Calculated properties

mixed-dimer (2×4) reconstruction of clean InP(001), reaction Si2H6(g) → SiH3* + SiH3* (dissociative adsorption; SiH3 goes to the P atom and SiH3 to the In atom) at the two atoms of one dimer (bare In and bare P), 2.77 nm² cell; r2SCAN+rVV10; r(Si-P), bond formed, in the product geometry: 2.23 Å; r(Si-In), bond formed, in the product geometry: 2.78 Å